First-principles data

formula  space group  method  result
Y3MgCu2  P4/mmm  r2SCAN meta-GGA  states at the Fermi level per eV per atom of its element (Y 4d) 0.86; states at the Fermi level per eV per atom of its element (Cu 3d) 0.10
orthorhombic Sr2InZrS5  Cmc21  r²SCAN shifted to the HSE06 gap  computed onset above band gap 0.16 eV; onset of direct absorption at 10 per μm 0.86 eV; efficiency of an ideal solar cell 0.5 μm thick by direct absorption 16.0 %